a-InZnO (In:Zn = 5:1), O atom (neighbours In at 2.01 Å (which has 6 O), In at 2.12 Å (6 O), In at 2.16 Å (5 O); 2.68 Å from the defect) at interstitial H (charge -1; as H on metal; nearest metals In at 1.8 Å, Zn at 1.9 Å, In at 2.8 Å, Zn at 2.9 Å and In at 2.9 Å); HSE06 on r2SCAN geometries (remark: such values missed their lab check; a learned potential made the glass; usually not the lowest form at this charge); NQCC C_Q for ¹⁷O: 3.31 MHz; quadrupole asymmetry parameter η: 0.62
a-InGaO (In:Ga = 1:5), O atom (bonded to 3 Ga; 3.27 Å from the defect) at interstitial H (charge +1; as a hydroxyl; nearest metals Ga at 2.3 Å, Ga at 2.5 Å, Ga at 2.5 Å, Ga at 2.7 Å and Ga at 3.2 Å); DFT-r2SCAN (remark: such values missed their lab check; a learned potential made the glass); NQCC C_Q for ¹⁷O: 3.17 MHz; quadrupole asymmetry parameter η: 0.63